Simulation summary

One impact of a neutral 50 eV Ar atom on Mo(110) surface with θ_O = 0.5 ML in threefold hollow sites and (2×1) order (incident at 75° from the normal, on a line that passes 1.77 Å from O 1.1 Å above the top and 0.94 Å from O 1.1 Å above the top, slab at 0 K) was studied in PBEsol on r2SCAN geometries (remark: not checked against measurements; one trajectory, not a mean), where its total-energy difference, final state (relaxed slab, departed species at rest) minus initial state (undisturbed slab, free projectile) equals 0.34 eV.
Within CCSD(T)//ωB97X-D3(BJ), the gas-phase dissociative electron attachment e⁻ + MoCp(OMe) → MoCp + OCH3⁻ (remark: not checked against measurements) is found to have a thermochemical threshold at 0 K of 3.55 eV.
An O atom (neighbours Ga at 1.89 Å (which has 4 O), Zn at 1.92 Å (4 O), Zn at 2.04 Å (4 O); 3.27 Å from the defect) at interstitial H (charge -1; as H on metal; nearest metals In at 1.8 Å, In at 1.9 Å, Zn at 2.7 Å, Zn at 3.4 Å and In at 3.4 Å) in amorphous In-Ga-Zn oxide (In:Ga:Zn = 5:1:3) was studied in r2SCAN ΔSCF (remark: not checked against measurements; a learned potential made the glass; usually not the lowest form at this charge; includes a lasting rearrangement of the glass; without the cell's charged background, about 0.2 eV higher per unit of positive charge), where its O 1s core-level binding energy shift relative to the O average in the defect-free film equals 0.13 eV.
Within PBEsol on HSE06 geometries, C on N's site next to Hf on Al's site in wurtzite AlN [P63mc] (charge -1, spin 1/2, about Cs symmetry, nucleus: Al with 1 C at 1.90 Å and 3 N at 1.90 to 1.91 Å, 3.22 Å from the atom with the most spin) is found to have a ²⁷Al quadrupolar coupling constant of -6.41 MHz and a Voronoi spin population of the atom of 0.006 electrons.